Computed values

barium disulfide (BaS2) in P6_3/mmc, hexagonal, (0001) surface | r²SCAN+rVV10 | valence band maximum below the vacuum level: 5.2 eV
ReCuAl2 in P4/mmm, (111) surface | DFT (r2SCAN) | workfunction: 4.8 eV
Sc2Cu3RbTe5 in Cmcm, orthorhombic, temperature: 300 | Boltzmann equation in the hybrid HSE06 | HSE06 average phonon linewidth-to-frequency ratio at room temperature: 9.8 %
beryllium sulfide (BeS) in P4_2/mnm, tetragonal | r²SCAN+rVV10 | magnetic moment per atom: 0.0 μB/atom
GaCo6P2 in P-62m, hexagonal | DFT (r2SCAN) | density ρ: 8.01 g/cm3 | ΔE vs. competing phases: 171 meV atom⁻¹ | crystal binding energy relative to isolated atoms: 4.39 eV per atom | density of states at the Fermi level: 0.54 per eV per atom
Zr2B2N in R-3m, rhombohedral, spin-orbit: if heavy | DFT (r2SCAN) | electrical resistivity of a square nanowire 8 nm wide at room temperature (r2SCAN, with any SOC correction): 28.7 μΩ cm
Al2SeS2 in P3m1, trigonal | r²SCAN+rVV10 | bulk elastic modulus: 44 GPa
SnAu2RaS4 in I222, orthorhombic | DFT (r2SCAN) | shear modulus of elasticity: 10.8 GPa | elastic modulus (E): 29.1 GPa